Simulation summary

compound	space group	case	theory	result
W₂Ga₃	P1̄, No. 2	-	r2SCAN-L	formation energy 0.18 eV per atom
MgTiCdGa	Pmmm, No. 47	-0.5% (010) biaxial strain	HSE06	calculated band gap 0.00 eV
Ga₃Al₃N₅Sb	Pmm2, No. 25	-	SevenNet-0 (machine-learned potential)	formation energy -0.68 eV per atom
W₃ReS₈	P6̄m2, No. 187	+1.5% (0001) biaxial strain	r2SCAN+D3(BJ)	density of states within about 0.4 eV of the Fermi level 0.284 states/eV per atom; energy relative to the unstrained cell 5.403 meV/atom; mean in-plane stress, positive in tension 3.394 GPa